DFT results

Within r²SCAN, orthorhombic Ti3CoPt2GeSi2 (No. 38) (remark: doubtful: it includes the strain energy of another functional's geometry) is found to have an E_mix (ref. Ti3Co3GeSi2 and Ti3Pt3GeSi2, both P31m) of -0.149 meV atom⁻¹.